Simulation summary

Q: What does r2SCAN give for the (010) facet of CdPbSnTe₃ (Imm2) (6.3 Å film)?
A: The mean NN distance is 2.924 Å, the geometric slab thickness excluding atomic radii is 4.037 Å and the minimum nearest-neighbour distance is 2.878 Å.

Task: estimate the r2SCAN result for YLuNi2In4 (Amm2).
Answer: calculated density 8.631 g/cm^3, mean NN distance 2.708 Å, a-axis length 7.310 Å, lattice constant b 4.276 Å, c 10.35 Å and average distance between Y and its 13 nearest neighbours 3.235 Å

Q: What does revTPSS give for a Tl substitutional on Al (TlAl) (15-fold site) in Al₂Fe₃Si₃ (P1̄) (1 in 8) (remark: doubtful: it includes the strain energy of another functional's geometry)?
A: The substitutional energy is 2.65 eV.

Q: What does r2SCAN give for the (110) surface of Ag5Zn2Ga4 (C2/m) (9.0 Å film)?
A: The surface energy σ is 0.66 J/m^2.

Task: estimate the r2SCAN result for a neutral N vacancy (site 2 of 3) in Ti3CrCN3 (R3m) (32-atom cell).
Answer: density of electronic states g(E) within roughly 0.4 eV on either side of the Fermi level 0.308 states/eV per atom, spin polarisation near the Fermi level -17.73 %, total magnetization of the cell 8.582 Bohr magnetons and maximum spin magnetic moment on a single atom 2.573 Bohr magnetons

Q: What does PBEsol give for neutral Al on the Ru site (AlRu) in Al₃Hf₂Ru (R3̄m) (24-atom cell, from the pure elements)?
A: The formation energy is 0.62 eV.

Q: What does optPBE-vdW give for a neutral vacancy on the Au sublattice (VAu) (site 4 of 7) in Au₁₃Pt₂ (P1̄) (30-atom cell, Au-rich) (remark: doubtful: it includes the strain energy of another functional's geometry)?
A: The formation energy is 0.30 eV.

Task: estimate the r2SCAN+D3(BJ) result for a neutral vacancy on the As sublattice (VAs) (site 3 of 3) in Al₄As₃P (Pmn2₁) (32-atom cell) (remark: doubtful).
Answer: total magnetization of the cell 0.500 Bohr magnetons and maximum spin magnetic moment on a single atom 0.071 Bohr magnetons

Q: What does PBEsol give for the (100) facet of Fe₅Rh (C2/m) (8.6 Å film)?
A: The surface energy σ is 2.85 J/m^2.

Q: What does r2SCAN give for AlGa₂HfNiRu₂Ti₂ (Amm2)?
A: The average volume per atom is 15.1 Å^3/atom.

Q: What does MVS give for Ru substituting for Si in TaSi2 (P3112) (1 in 18)?
A: The density of electronic states g(E) within roughly 0.4 eV on either side of the Fermi level is 0.341 states/eV per atom.

Q: What does LDA give for a Sn substitutional on Al (SnAl) in AlInS₂ (Ima2) (1 in 8) (remark: doubtful: it includes the strain energy of another functional's geometry)?
A: The substitutional energy is 3.01 eV.